Computed values

| Crystal | Space group | Theory | Share of sunlight that a flat surface absorbs [%] | Plasmonic quality −ε1/ε2 at 532 nm | Reflectance at 532 nm [%] | Transmittance of daylight through a film 10 nm thick [%] | Contrast of the reflectance between polarisations at 532 nm [points] |
|---|---|---|---|---|---|---|---|
| SrZn2Ge2 | I4/mmm | r2SCAN | 48 | 0.00 | 50 | 20 | 13 |